- HfZr2WN4 in P2/m: HSE06 formation energy from the elements -1.32 eV atom⁻¹
- Mg2SSe in R-3m: RPA@r2SCAN formation energy from the elements -1.66 eV atom⁻¹
- Hf2VPt in P4/mmm: OFR2 formation energy from the elements -0.53 eV atom⁻¹
- Nb3HfCN3 in No. 107: MACE-MPA-0 (machine-learned potential) formation energy from the elements -1.05 eV atom⁻¹
- YCuTeS in No. 8: r2SCAN formation energy from the elements -1.31 eV atom⁻¹
- LaSi2Al2 in No. 139: SCAN (remark: doubtful: it includes the strain energy of another functional's geometry) formation energy from the elements -0.41 eV atom⁻¹
- La2SbO2 in No. 139: HSE06 formation energy from the elements -2.83 eV atom⁻¹
- TaMo2 in No. 227: TPSS formation energy from the elements 0.07 eV atom⁻¹
- Cd4Mg3Se2Te5 in No. 160: PET-MAD-S 1.6+D3(BJ) (machine-learned potential) formation energy from the elements -0.84 eV atom⁻¹
- Cd4S2SeTe in No. 156: revTPSS formation energy from the elements -0.48 eV atom⁻¹
- PbGe2Te3 in No. 8: HSE06 formation energy from the elements -0.17 eV atom⁻¹
- HRhS2 in Pmn21: vdW-DF-cx formation energy from the elements -0.41 eV atom⁻¹
- Al2BiSbO8 in No. 71: r2SCAN formation energy from the elements -2.07 eV atom⁻¹
- TiW3S5Te3 in P3m1: GAM (remark: doubtful: it includes the strain energy of another functional's geometry) formation energy from the elements -0.19 eV atom⁻¹
- Zr5VN6 in No. 164: rMS-RPBEl (remark: not the ground state; doubtful) formation energy from the elements -1.47 eV atom⁻¹
- CaZrO3 in No. 167: PBEsol formation energy from the elements -3.35 eV atom⁻¹ [observed: CaZrO3 (perovskite, Pnma): formation enthalpy = -1766.9 kJ/mol (298.15 K)]
- Ba4Tl3InBi3As in Cm: PBEsol formation energy from the elements -0.63 eV atom⁻¹
- NiZnAl in No. 131: PBEsol formation energy from the elements -0.33 eV atom⁻¹
- La3YIn4O12 in No. 6: HSE06 formation energy from the elements -2.60 eV atom⁻¹
- HgIn4Sb4S in No. 160: r2SCAN+D3(BJ)+SOC formation energy from the elements -0.23 eV atom⁻¹
- BaNi in P63/mmc: r2SCAN+rVV10 formation energy from the elements 0.07 eV atom⁻¹
- LaAgO in P4/nmm: HSE06 formation energy from the elements -2.05 eV atom⁻¹
- ZnCd3As4O14 in C2: r2SCAN formation energy from the elements -1.44 eV atom⁻¹
- Hg5Se3Te2 in No. 160: LDA (remark: doubtful: it includes the strain energy of another functional's geometry) formation energy from the elements -0.14 eV atom⁻¹
- Pt3Cu in No. 139: r2SCAN formation energy from the elements -0.10 eV atom⁻¹
- LiAlI4 in No. 82: r2SCAN formation energy from the elements -1.17 eV atom⁻¹
- NaICl in No. 1: r2SCAN formation energy from the elements -1.28 eV atom⁻¹
- BaMgTl2Cl6 in No. 148: HSE06 formation energy from the elements -1.84 eV atom⁻¹
- Rh5Sn3 in No. 65: r2SCAN+SOC formation energy from the elements -0.40 eV atom⁻¹
- KLi2Sb in No. 160: PBEsol+D3(BJ)+SOC (remark: doubtful: it includes the strain energy of another functional's geometry) formation energy from the elements -0.52 eV atom⁻¹
- Ba3Ca5Cd2 in No. 1: optB88-vdW (remark: doubtful: it includes the strain energy of another functional's geometry) formation energy from the elements -0.12 eV atom⁻¹
- Sr4N2HBr in No. 166: optB88-vdW (remark: doubtful: it includes the strain energy of another functional's geometry) formation energy from the elements -1.23 eV atom⁻¹